amorphous InGaZnO4, O atom (bonded to 2 In, 1 Ga and 1 Zn; 3.22 Å from the defect) at an O vacancy holding two H (charge +2; as one H on metal and a hydroxyl; the missing O was bonded to 3 In and 1 Zn; nearest metals In at 1.8 Å, Zn at 2.0 Å, In at 2.4 Å, In at 2.6 Å and Ga at 3.5 Å) | r2SCAN meta-GGA (remark: such values missed their lab check; a learned potential made the glass; includes a lasting rearrangement of the glass) | C_Q(¹⁷O): -3.11 MHz | asymmetry η_Q of the quadrupole coupling tensor: 0.80